Crystal	Symmetry	System	Functional	Remark	Result
BaSrLi2S2F2	P4mm	-	HSE06	-	V/N 18.7 Å^3/atom
tetragonal InNiPd₂	P4/mmm	-	r2SCAN+rVV10	-	V/N 14.8 Å^3/atom
triclinic C₈H₆IN	P1̄	-	rVV10	-	V/N 11.9 Å^3/atom
orthorhombic Ga₃AlPt₄Mg₂	Pmm2	-	BEEF-vdW	-	near-Fermi-level density of states (DOS, window half-width ≈ 0.4 eV) 0.350 states/eV per atom
monoclinic Ga₂In₃P₂Sb₃	C2	-	HSE06	-	calculated electronic band gap 0.81 eV
orthorhombic Co₂LaP	Cmmm	spins alternating (100) planes	PBEsol	-	near-Fermi-level density of states (DOS, window half-width ≈ 0.4 eV) 0.822 states/eV per atom; largest atomic spin magnetic moment 0.212 μB; ΔE vs. the FM-initialized calculation -1.04 meV per Co atom
tetragonal TaZr₅Si₄	P4/m	-	PBEsol	-	calculated electronic band gap 0.00 eV
cubic yttrium pyrosilicate (Y₂Si₂O₇)	Fd3̄m	-0.5% uniaxial strain along [110]	mTASK	doubtful	electron band mass 1.46 m0